Computed values

compound & symmetry & case & theory & remark & result \\
\hline
tetragonal PdCo3La4Ge4N4 & I-42m & - & PBEsol & - & volume per atom 16 Å³/atom \\
monoclinic Ga3InN3As & Cm & - & r2SCAN & - & volume per atom 15 Å³/atom \\
monoclinic NdP5 & P21/m & - & PBEsol & doubtful: this method may have relaxed the cell to another structure than the given one & length of lattice vector a 4.522 Å; c-axis length 5.511 Å; density 4.442 g/cm^3; average nearest-neighbor distance 2.307 Å; angle between the a and c axes of the conventional cell 109.6 degrees \\
rhombohedral ZnK4As2 & R-3m & - & revTPSS & - & E_f -0.4 eV per atom \\
hexagonal Li10N3Br & P-6m2 & neutral lithium vacancy defect (12-fold site), simulation box of 28 atoms & HSE06 & - & average outward displacement of the defect's nearest neighbors 0.055 Å; maximum change in position of a host atom 0.248 Å \\
ilmenite-type ZnSiO3 & R-3 & Cr substituting for Si, 1 in 8 & r2SCAN & - & total magnetic moment per cell 2.001 Bohr magnetons; largest local spin magnetic moment μ_spin 2.153 Bohr magnetons \\
TaW2Mo & P4mm & (110) surface, 9.0 Å film & r2SCAN & - & N(E) within ~0.2 eV of E_F 0.648 states/eV per atom \\
Ti6Ir7Al16 & Fm-3m & neutral Al-on-Ti antisite, 29-atom cell, from the pure elements & r2SCAN & - & formation energy E_f -0.3 eV \\
(100)-oriented tetragonal Rh3YP surface & I4mm & 5.9 Å slab & r2SCAN & - & calculated energy gap 0.0 eV \\
hexagonal Fe2Mg & P63/mmc & - & r2SCAN+rVV10 & - & E_f 0.2 eV per atom \\
(11-20)-oriented hexagonal IrB3 surface & P63/mmc & 7.3 Å slab & LDA & doubtful: it includes the strain energy of another functional's geometry & surface formation energy 2.4 J/m^2 \\
triclinic Al2In2AsSb3 & P1 & - & PET-OMAD-S+D3(BJ) (machine-learned potential) & - & volume per atom 29 Å³/atom \\
hexagonal BiSnTi4N2 & P-6m2 & - & MVS & - & N(E) within ~0.4 eV of E_F 0.566 states/eV per atom \\
rhombohedral Ga2Mg3O6 & R3m & - & revPBE0 & - & calculated widest DOS gap near the Fermi level E_F 4.993 eV; calculated E_LUMO − E_HOMO 4.993 eV \\
Pd3AuBi2Sb6 & R-3 & neutral Bi-on-Au antisite, 48-atom cell, from the pure elements & SCAN+rVV10 & doubtful: it includes the strain energy of another functional's geometry & formation energy E_f 0.9 eV \\
(001)-oriented tetragonal NiPt8 surface & I4/mmm & 5.8 Å slab & PBEsol & - & vacuum work function 5.7 eV \\
Hf2Fe7 & C2/m & neutral Hf vacancy, 36-atom cell, Hf-rich & MACE-MPA-0 (machine-learned potential) & - & formation energy E_f 4.1 eV \\
monoclinic TaS5 & P21/m & 2D slab, 1L & LDA & doubtful: it includes the strain energy of another functional's geometry & E_f -0.6 eV per atom \\
Sc2In2GaN5 & Immm & - & r2SCAN & - & conduction-band effective mass 0.16 m_0 \\
tetragonal CuCo2Si2 & P4/mbm & gold substituting for cobalt, 1/12 substitution & MACE-MPA-0 (machine-learned potential) & - & substitution energy E_sub 2.3 eV \\
V3MnGa2C2 & P3m1 & Cr substituting for Mn, 1 in 4 & PBEsol & - & N(E) within ~0.4 eV of E_F 0.669 states/eV per atom; spin polarization around the Fermi energy 9.41 %; largest local spin magnetic moment μ_spin 1.405 Bohr magnetons \\
tetragonal Al3In2As4Sb & I-4m2 & neutral lithium interstitial, relative to the pure elements, supercell of 30 atoms & MACE-MPA-0+D3(BJ) (machine-learned potential) & - & formation energy E_f -0.4 eV \\
tetragonal AgLi3Sr4Te4F4 & I-42m & - & GAM & - & calculated energy gap 2.5 eV \\
trigonal NiCo3Rh2 & P3m1 & - & SevenNet-0 (machine-learned potential) & - & G_VRH 70.69 GPa; polycrystalline Young's modulus (Hill) 193.7 GPa; C11 381.8 GPa; C12 257.3 GPa; C13 153.0 GPa; C33 366.3 GPa \\